Computed values

Crystal; Space group; Case; Functional; Shortest Hf-O distance (among the unstrained crystal's neighbours, at the highest stress) [Å]; Longest Hf-O distance (among the unstrained crystal's neighbours, at the highest stress) [Å]; Shortest O-O distance (among the unstrained crystal's neighbours, at the highest stress) [Å]; Longest O-O distance (among the unstrained crystal's neighbours, at the highest stress) [Å]
hafnium(IV) oxide; P2₁/c, No. 14; baddeleyite lattice, a < b < c, β = 100°, stretched along [010], other σ_ij = 0; DFT-r2SCAN; 2.07; 2.48; 2.5; 2.68